Computed values

We ran DFT (PBEsol) on ScInO₂Se (P2/m) (10 GPa) and found that its a-axis lattice constant is 4.067 angstrom, its b-axis length is 3.317 angstrom, its unit-cell edge length c is 5.900 angstrom, its density is 5.950 g/cm^3, its mean distance to the closest neighbouring atom is 2.127 angstrom and its minimum first-shell distance around Sc is 1.964 angstrom.
We ran DFT (PBE) on HfMoO₅ (Pmn2₁) (+1.2% [010] uniaxial strain) and found that its a-axis lattice constant is 3.855 angstrom, its b-axis length is 4.017 angstrom, its unit-cell edge length c is 13.21 angstrom, its density is 5.754 g/cm^3, its mean distance to the closest neighbouring atom is 1.892 angstrom and its minimum first-shell distance around Mo is 1.721 angstrom.
When FeNiCl4 (C2/m) is calculated with rev-vdW-DF2, the a-axis lattice constant is 11.63 angstrom, the b-axis length is 3.469 angstrom, the unit-cell edge length c is 6.057 angstrom, the density is 3.539 g/cm^3, the mean distance to the closest neighbouring atom is 2.407 angstrom and the lattice parameter β (conventional cell) is 100.2 degrees.
We ran DFT (r2SCAN) on silver arsenide (Pmm2) (+2% equibiaxial strain in (001)) and found that its a-axis lattice constant is 3.048 angstrom, its b-axis length is 4.787 angstrom, its unit-cell edge length c is 4.969 angstrom, its density is 9.130 g/cm^3, its mean distance to the closest neighbouring atom is 2.894 angstrom and its minimum first-shell distance around As is 2.888 angstrom.
We ran r2SCAN+rVV10 on AlB3N4 (Imm2) (at 1 GPa) and found that its a-axis lattice constant is 2.630 angstrom, its b-axis length is 12.47 angstrom, its unit-cell edge length c is 4.689 angstrom, its density is 2.494 g/cm^3, its mean distance to the closest neighbouring atom is 1.494 angstrom and its minimum first-shell distance around N is 1.362 angstrom.
When B₇N₄P₃ (R3m) (+1.5% equibiaxial strain in (0001)) is calculated with DFT (PBEsol), the a-axis lattice constant is 2.884 angstrom, the unit-cell edge length c is 49.15 angstrom, the density is 3.161 g/cm^3, the mean distance to the closest neighbouring atom is 1.661 angstrom, the minimum first-shell distance around P is 1.828 angstrom and the distance from phosphorus to the furthest atom in its first coordination sphere is 1.962 angstrom.
We ran DFT (PBEsol) on GdCoNi₄ (Cmmm) (+1.5% [100] uniaxial strain) and found that its a-axis lattice constant is 4.956 angstrom, its b-axis length is 8.228 angstrom, its unit-cell edge length c is 3.896 angstrom, its density is 9.427 g/cm^3, its mean distance to the closest neighbouring atom is 2.444 angstrom and its minimum first-shell distance around Gd is 2.783 angstrom.
We ran DFT (PBE) on GaSc₂AlB₂N₆ (Cm) (-1% [100] uniaxial strain) and found that its a-axis lattice constant is 10.49 angstrom, its b-axis length is 2.980 angstrom, its unit-cell edge length c is 8.142 angstrom, its density is 3.865 g/cm^3, its mean distance to the closest neighbouring atom is 1.732 angstrom and its minimum first-shell distance around Sc is 2.032 angstrom.